First-principles data

Within HSE06+D3(BJ), WV2S2Se4 (space group P3m1) (+1.5% shear strain between [11-20] and [1-100]) is found to have a computed band gap of 0.70 eV.